LDA run on In₄NAs₃ (Pmm2), biaxially strained by +2% in the (010) plane, cell otherwise fixed finished: average nearest-neighbor distance = 2.408 Å, shortest center-to-vertex distance in the As coordination polyhedron = 2.585 Å, distance from As to its farthest first-shell neighbor = 2.683 Å
GGA-PBEsol run on MnFeCo₂Ni₄ (Pmm2), under uniaxial strain of +3.6% in the [001] direction, other dimensions fixed finished: average nearest-neighbor distance = 2.472 Å, shortest center-to-vertex distance in the Fe coordination polyhedron = 2.469 Å, distance from Fe to its farthest first-shell neighbor = 2.505 Å
PET-OMat-S+D3(BJ) (machine-learned potential) run on GeSi₂N₄ (P2₁/m) finished: mean atomic volume = 11.1 Å^3/atom
GGA-PBEsol run on Co2NCl (P3m1) finished: mean atomic volume = 12.4 Å^3/atom